Calculations on L21 Fe₂VGa with DFT (r2SCAN) yield a volume of 12.2 Å³/atom.

Calculations on K2TiO3 in Cmcm with r2SCAN+rVV10 yield a volume of 15.6 Å³/atom.

With DFT (r2SCAN), we obtain for rock-salt ScN in Fm-3m a density of 4.30 g/cm³, an energy above competing phases of -280 meV/atom and a cohesive energy of 6.59 eV/atom. Experimentally, it has a density of 4.21 g/cm³ (cubic, theoretical (fully dense) density) and a cohesive energy of 6.7 eV per atom (rock-salt).

With DFT (r2SCAN), we obtain for La₃GaN in Pm3̄m a density of 6.38 g/cm³, an energy above competing phases of -34 meV/atom, a cohesive energy of 4.84 eV/atom and a states at Fermi level of 0.45 per eV per atom.